First-principles data

* hydroxylated wurtzite ZnO(0001), with 5.6 bridging OH per nm², surface Zn atom (bonded to 4 O, and to O of the adsorbate; 1.2 Å below the adsorbate-free surface's top heavy atom; one of 2 alike) beside intact adsorbed hexafluoroacetylacetone (enol), coverage 0.92 per nm²: r2SCAN+rVV10 (remark: the slab has an unscreened polarization field; a bond of the surface opens) length of the shortest zinc–oxygen bond 2.02 angstrom, largest bonded Zn–O distance 2.15 angstrom, Zn–O bond length to the adsorbate 2.23 angstrom
* W in Pm$\bar{3}$n, No. 223, S$_\text{i}$ diffusion, S$_{2}$ pressure of 1 bar, dilute limit assumed, compound phases excluded: PBEsol + harmonic transition-state theory on rescaled r2SCAN geometries and vibrations (remark: not checked against measurements) log10 permeability in atoms/(m·s) at 100 °C -32.3, log10 permeability in atoms/(m·s) at 400 °C -10.1, log10 permeability in atoms/(m·s) at 800 °C 0.2
* Cu$_{3}$Al in Pmmn, No. 59, freestanding 0.39-nm-thick (010)-oriented thin film, 3-layer slab with symmetric mixed Al/Cu termination, a shorter than b: PBEsol on rescaled r2SCAN geometries (remark: this method missed its lab check on elements' work functions) work function Φ 4.25 eV
* layered hexagonal BeO doped with 4.17 cat% Zn, held flat, zero pressure, one Be$_{46}$Zn$_{2}$O$_{48}$ SQS: DFT-PBEsol (remark: not checked against measurements) lattice parameter a 2.725 angstrom, lattice constant c 5.038 angstrom
* TS of the protolysis NbCl$_{4}$I(g) + HI(g) → NbCl$_{3}$I$_{2}$(g) + HCl(g), singlet reaction channel: ωB97X-D3(BJ) magnitude of the imaginary wavenumber 637 cm^-1, sum of Hirshfeld atomic charges Σq over the fragment from reactant 1 -0.03 e
* 4H-SiC, point defect Ir$_\text{Si}$, 4H polytype, charge -1, spin 1, on the hexagonal site of Si, about Cs symmetry, nucleus: Ir with 4 C at 2.01 to 2.08 Å, part of the defect and with the most spin: DFT-HSE06 (remark: transition-metal guests' couplings missed their lab check; the ground state is unsure; much of the isotropic part may be the PAW potential's error; the PAW potential made test molecules' isotropic parts too large; the orbital term is left out, and may be large; the isotropic part lacks core polarization; in a test radical the isotropic part was over 25% off the all-electron value) principal ¹⁹³Ir hyperfine coupling constant (smallest in magnitude) -10.3 MHz, intermediate-magnitude principal component of the Ir-193 HFC tensor -22.4 MHz, largest-magnitude principal value of the ¹⁹³Ir hyperfine tensor -56.0 MHz
* 4-atom Ag nanocluster on a bare rutile TiO$_{2}$(110) support, unreacted adsorbed state: rev-vdW-DF2 (remark: the same calculation in r2SCAN+rVV10 missed its lab check; depends on the slab's thickness) E$_{upright}$/heaped − E$_{flat}$ 0.04 eV
* amorphous oxide of In and Ga in the atomic ratio 1:5, metal atom (of those within 4 Å) whose 1s level changes most at interstitial H (charge +1): HSE06 ΔSCF on r2SCAN geometries (remark: not checked against measurements; a learned potential made the glass; some sites include a lasting rearrangement of the glass) 1σ width of the Ga 2p core-level shift (CLS) distribution for the 24 sites where that species is Ga 0.28 eV, 1σ width of the In 3d core-level shift (CLS) distribution for the 8 sites where that species is In 0.25 eV